DFT results

## reaction HCOOH* → HCO* + OH* on Ru(10-15) precovered with 0.6 cymene per nm², 1.69 nm² cell, cymene: p-cymene
r²SCAN+rVV10//rev-vdW-DF2 results
remark: the same calculation in rev-vdW-DF2 missed its lab check on clean surfaces' barriers; the search may have missed a lower arrangement of the layer; any barrier to entering the layer is left out
energy of the activated complex relative to the reactant in the gas phase: -1.07 eV

## reaction Ir(MeCp)(chd)* → Ir(cyclo[CH2CHCHCHCHCH])(MeCp)* + H* on Ir(111) precovered with 7.4 O per nm², 1.61 nm² cell, chd: 1,3-cyclohexadiene
rev-vdW-DF2 results
remark: this method missed its lab check on clean surfaces' barriers; any barrier to entering the layer is left out
energy of the activated complex relative to the reactant in the gas phase: -0.78 eV

## Zn(C₂H₅)₂(a) → Zn(C₂H₅)(a) + C₂H₅(a) on chlorine-precovered rhodium (111) at 6.0 Cl nm⁻², 1.01 nm² cell
RPBE//rev-vdW-DF2 results
remark: any barrier to entering the layer is left out
energy of the activated complex relative to the reactant in the gas phase: 0.66 eV

## splitting of surface-bound SiH₂I₂ into adsorbed SiHI₂ and one hydrogen adatom on the silicon-terminated (112) face of tetragonal MoSi₂ precovered with 12.1 oxygen atoms per square nanometer, 1.24 nm² cell
RPBE//rev-vdW-DF2 results
remark: the layer has a lower arrangement that the search missed; the surface itself rearranges; may include a further rebuilding of the surface
energy of the activated complex relative to the reactant in the gas phase: 1.68 eV

## loss of one H atom from adsorbed CH₃OH to the Mo(110) surface, leaving CH₂OH* and H*, at a bromine precoverage of 6.2 atoms per nm², 1.12 nm² cell
rev-vdW-DF2 results
remark: this method missed its lab check on clean surfaces' barriers; any barrier to entering the layer is left out
energy of the activated complex relative to the reactant in the gas phase: 0.20 eV

## SiCl₃F* dissociation into SiCl₃* and F* on the Si-terminated C49-TiSi₂(021) surface (a < c < b)
RPBE//rev-vdW-DF2 results
remark: DFT didn't follow the whole path
energy of the activated complex relative to the reactant in the gas phase: 1.06 eV